First-principles data

We ran r2SCAN-D4/SMD//B3LYP-D4 on the aqueous cleavage of the Si-O bond of SiF3-OAl(OH)3⁻ (a cluster model of a silicate of Al) by water (associative pathway in pure water, 3 extra explicit H2O) (remark: this method missed its lab check; in ωB97M-V/SMD it lies below a neighboring minimum, so is no barrier from that side; includes the metal's uptake of water; the metal may hold too few waters; forms with a further bridge, which can be much lower, were left out) and found that its Gibbs energy of the hydrogen-transfer transition state TS5 referenced to infinitely separated reactants at 25 °C is 18.9 kJ/mol.